Au₂InSnSb₂ (R3m) was studied in rev-vdW-DF2, where its DOS near E_F (about ±0.2 eV) equals 0.467 states/eV per atom. Within DFT-PBEsol, hcp Ir (P63/mmc) (+3.6% biaxial strain in the (11-20) plane) is found to have a DOS near E_F (about ±0.2 eV) of 1.271 states/eV per atom, an average electron speed at the Fermi level of 5.073 10⁵ m/s, a ΔE vs. the undeformed cell of 77.48 meV/atom and a mean in-plane stress (negative in compression) of 23.09 GPa. LaOsSi₃ (I4mm) was studied in optPBE-vdW, where its DOS near E_F (about ±0.2 eV) equals 0.389 states/eV per atom. Within DFT (LDA), ZnNbF6 (P312) is found to have a DOS near E_F (about ±0.2 eV) of 1.316 states/eV per atom.